- MgGa2SnO6 (space group R3): RPA@r2SCAN E_form -2.2 eV per atom
- B7Bi3As2Sb2 (space group No. 160): WC (remark: doubtful: it includes the strain energy of another functional's geometry) E_form 0.5 eV per atom
- TiRu2MoN4 (space group No. 164): SevenNet-0 (machine-learned potential) E_form -0.2 eV per atom
- YTa4Mn5 (space group No. 123): DFT (PBEsol) E_form -0.1 eV per atom
- Ga2Al2N3As (space group No. 8): DFT (PBEsol) E_form -0.6 eV per atom
- Mo2PtS6 (space group No. 164): revTPSS (remark: doubtful: it includes the strain energy of another functional's geometry) E_form -0.4 eV per atom
- CdFeC2O6 (space group No. 148), FM state: DFT (PBEsol) E_form -1.3 eV per atom
- Ca2CeAgS4 (space group No. 10): MACE-MPA-0 (machine-learned potential) E_form -1.7 eV per atom